DFT results

Ni adatom on NiAl(211) (CsCl-type, Al/Ni-terminated), bulk-truncated surface by PBEsol + transition-state theory with r2SCAN vibrations (remark: the same calculation in r2SCAN missed its lab check on pure metals' adatoms; its lowest form is Ni on Al's site plus Al adatom) => log10 D of the defect itself, not weighted by its concentration, in cm²/s at 300 °C across [01-1] -9.8, log10 [δ_sD_s (cm³/s)] across [01-1], 100 °C, stoichiometric compound -28.7, log10 [δ_sD_s (cm³/s)] across [01-1], 300 °C, stoichiometric compound -22.1, log10 [δ_sD_s (cm³/s)] across [01-1], 400 °C, stoichiometric compound -20.3
Si adatom on the Si/Ti-terminated (001) surface of C49 TiSi$_2$, bulk-truncated surface by PBEsol + transition-state theory with r2SCAN vibrations (remark: the same calculation in r2SCAN missed its lab check on pure metals' adatoms; this ideal face wouldn't be stable in equilibrium) => log10 of the defect diffusion coefficient along [100] in cm²/s at 300 °C -5.9
Al adatom on the Al-terminated D0_22 Al$_3$Hf(101) surface, most stable termination, unreconstructed by r2SCAN + transition-state theory with r2SCAN vibrations (remark: this method missed its lab check on pure metals' adatoms) => log10 of the defect diffusion coefficient along [010] in cm²/s at 300 °C -4.5, decimal logarithm of the thickness-weighted surface mass diffusivity δD in cm³/s at 100 °C, [010] direction, in the stoichiometric crystal -25.6, decimal logarithm of the thickness-weighted surface mass diffusivity δD in cm³/s at 300 °C, [010] direction, in the stoichiometric crystal -19.8, decimal logarithm of the thickness-weighted surface mass diffusivity δD in cm³/s at 400 °C, [010] direction, in the stoichiometric crystal -18.2
orthorhombic ZrSi (Cmcm), $\mathrm{Si_{i}}$ by r2SCAN + transition-state theory with r2SCAN vibrations (remark: this method missed its lab check on diffusion in compounds; a lower path may exist) => lg D of the migrating defect in the [010] direction (b axis), D in cm² s⁻¹, 300 °C -23.4
RhSi (P213), interstitial Si by PBEsol + transition-state theory with r2SCAN vibrations (remark: the same calculation in r2SCAN missed its lab check on diffusion in compounds; its lowest form is Si on Rh's site plus Rh interstitial) => base-10 logarithm of the defect diffusivity in cm²/s at 300 °C -6.2
tetragonal CuAl$_2$ (I4/mcm), $\mathrm{V_{Cu}}$ by RPBE + transition-state theory with r2SCAN vibrations (remark: the same calculation in r2SCAN missed its lab check on diffusion in compounds) => log10(D$_{defect}$,c / cm² s⁻¹) at 300 °C -7.7
the Sc adatom on Sc/Si-terminated CrB-type ScSi(010), ideal cut, lowest-energy termination by r2SCAN + transition-state theory with r2SCAN vibrations (remark: this method missed its lab check on pure metals' adatoms; uses lower magnetic states in which it wasn't relaxed) => log10 of the defect diffusion coefficient along [001] in cm²/s at 300 °C -4.6, decimal logarithm of the thickness-weighted surface mass diffusivity δD in cm³/s at 100 °C, [001] direction, in the stoichiometric crystal -49.7, decimal logarithm of the thickness-weighted surface mass diffusivity δD in cm³/s at 300 °C, [001] direction, in the stoichiometric crystal -35.5, decimal logarithm of the thickness-weighted surface mass diffusivity δD in cm³/s at 400 °C, [001] direction, in the stoichiometric crystal -31.6
cubic Mo$_3$Al (Pm-3n), $\mathrm{Mo_{i}}$ by PBEsol + transition-state theory with r2SCAN vibrations (remark: the same calculation in r2SCAN missed its lab check on diffusion in compounds) => base-10 logarithm of the defect diffusivity in cm²/s at 300 °C -5.8
PdSi (Pnma), interstitial Si by PBEsol + transition-state theory with r2SCAN vibrations (remark: the same calculation in r2SCAN missed its lab check on diffusion in compounds; its lowest form is Si on Pd's site plus Pd interstitial; a lower path may exist) => base-10 logarithm of the a-axis defect diffusivity in cm²/s at 300 °C -9.1
Al adatom on the Al-terminated D0_22 Al$_3$Ti(001) surface, most stable termination, unreconstructed by PBEsol + transition-state theory with r2SCAN vibrations (remark: the same calculation in r2SCAN missed its lab check on pure metals' adatoms) => lg D$_{defect}$ (D in cm²/s, 300 °C) -8.4, log10(δD_s / cm³ s⁻¹) at 100 °C, stoichiometric crystal -27.5, log10(δD_s / cm³ s⁻¹) at 300 °C, stoichiometric crystal -21.4, log10(δD_s / cm³ s⁻¹) at 400 °C, stoichiometric crystal -19.7
orthorhombic NiSi (Pnma), $\mathrm{Ni_{i}}$ by PBEsol + transition-state theory with r2SCAN vibrations (remark: the same calculation in r2SCAN missed its lab check on diffusion in compounds) => log10(D$_{defect}$,c / cm² s⁻¹) at 300 °C -17.8
Ni5Al3 (Cmmm), interstitial Ni, with the a axis shorter than b by PBEsol + transition-state theory with r2SCAN vibrations (remark: the same calculation in r2SCAN missed its lab check on diffusion in compounds) => log10(D$_{defect}$,c / cm² s⁻¹) at 300 °C -6.0